First-principles data

Cs3KRb2S6 in Imm2 / optB88-vdW (remark: doubtful: it includes the strain energy of another functional's geometry) / excess enthalpy over a mechanical mixture of Imm2 CsRbS₂ and Imm2 CsKS₂: -0.307 meV per atom
orthorhombic Cs₃K₂RbS₆ in No. 44 / HSE06 (remark: doubtful: it includes the strain energy of another functional's geometry) / excess enthalpy over a mechanical mixture of Imm2 CsRbS₂ and Imm2 CsKS₂: -0.027 meV per atom